DFT results

r2SCAN+rVV10 predicts that CaPb3S4 in Cmmm has a hole effective mass along c of 0.13 m_e, a hole effective mass along [010] of 0.18 m_e and a hole effective mass along [100] of 0.19 m_e.
r2SCAN+rVV10 predicts that K$_2$RuBr$_2$Cl$_4$ in Fmmm has a hole effective mass along [010] of 1.5 m_e and a hole effective mass along c of 1.7 m_e.
r2SCAN meta-GGA gives Na$_7$Al$_3$O$_8$ in P$\bar{1}$ a m$_e$* (DOS) of 0.44 m_e, an electron effective density of states (Nc) at 300 K of 7.3e+18 per cm³, an energy separation to the next conduction band of 1.51 eV, an effective mass of holes of 24 m_e, a hole DOS mass m$_{dh}$ of 17 m_e and an effective density of states in the valence band at 300 K of 1.7e+21 per cm³.
r2SCAN meta-GGA gives YCu$_6$O$_8$ in Fm$\bar{3}$m a V$_{zz}$(Y) of -0.52 ×10²¹ V/m², an yttrium electric field gradient (EFG) asymmetry parameter of 0.00, a V$_{zz}$(Cu) of -0.96 ×10²¹ V/m², a copper electric field gradient (EFG) asymmetry parameter of 0.09, a Cu quadrupolar coupling constant C$_Q$ (absolute value) of 5.12 MHz and a frequency of the uppermost Cu NQR line of 2.56 MHz.
r2SCAN meta-GGA predicts that FePd$_{14}$Au in Amm2 has a Fe spin moment magnitude (with SOC) of 3.60 μ_B and a total spin moment (SOC included) of 7.89 μB per formula unit.
r2SCAN meta-GGA predicts that MgPd$_6$In$_5$ in Cmmm has an imaginary part of the interband dielectric function at 0.5 eV of 32, an imaginary part of the interband dielectric function at 0.75 eV of 7.8, an imaginary part of the interband dielectric function at 1 eV of 3.2, an imaginary part of the interband dielectric function at 1.25 eV of 1.8, an imaginary part of the interband dielectric function at 1.5 eV of 1.3 and an imaginary part of the interband dielectric function at 2 eV of 3.0.
r2SCAN+U predicts that KNp$_4$O$_{12}$ in C2/m has a total magnetic moment per atom of 0.00 μ_B/atom.
r2SCAN+rVV10 shifted to the HSE06 gap predicts that PbCl$_6$F$_2$ in P$\bar{1}$ has a 589 nm refractive index along an indicatrix axis inclined at 23° to a of 1.68, a n(589 nm) nearly ⊥ ab of 2.15 and a RI at 589 nm (vibration direction 46° from b) of 2.21.
r2SCAN+rVV10 predicts that C$_{17}$H$_{17}$NO$_5$ in P$\bar{1}$ has a conduction-band effective mass at 5° from the a axis of 2.9 m_e and an effective electron mass along a direction 9° from [010] of 6.2 m_e.
r2SCAN meta-GGA predicts that YPdCuSn in F$\bar{4}$3m has a volume-normalised absorption cross-section of a small spherical particle in water over 400–700 nm of 21 μm²/μm³ and a volume-normalised absorption cross-section of a small spherical particle in water over 700–1350 nm of 4.4 μm²/μm³.
r2SCAN meta-GGA gives Y4P3Se in I4/mmm a N_4d(E$_F$) of Y in states/(eV·Y atom) of 0.32, a N_3p(E$_F$) of P in states/(eV·P atom) of 0.065 and a N_4p(E$_F$) of Se in states/(eV·Se atom) of 0.044.
r2SCAN meta-GGA predicts that HfNiRuGa in F$\bar{4}$3m has a number of 4s electrons per gallium atom in filled states of 1.1, a normalized first moment of the occupied Ga 4s projected density of states about E$_F$ of -7.72 eV, a number of 4p electrons per gallium atom in filled states of 2.4 and a normalized first moment of the occupied Ga 4p projected density of states about E$_F$ of -3.84 eV.